According to r²SCAN+SOC, Ti2PdSi2 in P4/mbm has an atomic volume of 14.7 Å^3/atom. At the r²SCAN+D3(BJ)+SOC level, LuLi2Ag3 in P-3m1 (remark: doubtful: it includes the strain energy of another functional's geometry) shows a ΔE_mix vs. C2/m LuAg5 and C2/m LuLi5 of -139.9 meV per atom. At the DFT (r2SCAN) level, a neutral Pt antisite on the Ta site (Pt_Ta) in TaVPt6 in P4/mmm (32-atom cell) shows a mean density of states in a window of roughly ±0.4 eV centred on EF of 0.673 states/eV per atom, a spin polarization near the Fermi level of 40.48 %, a total magnetic moment per cell of 5.763 μ_B and a largest on-site spin moment of 1.929 μ_B. According to DFT (r2SCAN), a (100)-oriented surface of Ir3Zn in I4/mmm (3.8 Å film) has a mean density of states in a window of roughly ±0.2 eV centred on EF of 0.849 states/eV per atom. At the DFT (r2SCAN) level, LaZn2Ga2 in Fmmm shows a lattice parameter a of 6.074 angstrom, a unit cell dimension b of 6.080 angstrom, a cell length c of 10.57 angstrom, a mass density of 6.963 g/cm3, a mean nearest-neighbour (NN) spacing of 2.666 angstrom and an average distance d_avg from La to the 16 nearest atoms of 3.341 angstrom. At the DFT (r2SCAN) level, a (010)-oriented surface of scandium tantalate (ScTaO4) in Pmn21 (12.6 Å film) shows an E_vac − E_CBM of 2.81 eV. According to DFT (LDA), Si substituting for N in In6NP5 in P3m1 (1 in 4) (remark: doubtful) has a total magnetic moment per cell of 0.902 μ_B. At the TPSS level, IrNi5 in Amm2 shows a magnetic moment per atom of 0.63 μB/atom. At the DFT (LDA) level, Mg3Y3PtPd2 in P-62m (remark: doubtful: it includes the strain energy of another functional's geometry) shows a formation energy from the elements of -0.76 eV/atom. At the DFT (LDA) level, a (100)-oriented surface of ScBiSe3 in P21/m (13.0 Å film) shows an ionization energy of 6.20 eV. According to vdW-DF2, a (001)-oriented surface of NaLiTe in Pnma (8.3 Å film) has a theoretical band gap Eg of 2.10 eV. According to DFT-PBEsol, ScMn2Al4 in I4/mmm has a mean density of states in a window of roughly ±0.4 eV centred on EF of 0.683 states/eV per atom, a spin polarization near the Fermi level of 2.20 %, a largest on-site spin moment of 1.987 μ_B, a magneto-crystalline anisotropy energy per atom (positive values indicate an easy axis) of -0.049 meV per atom, a magnetocrystalline anisotropy constant K (K > 0 for an easy axis) of -0.533 MJ/m³ and an orbital magnetic moment of the most magnetic element of 0.024 μ_B.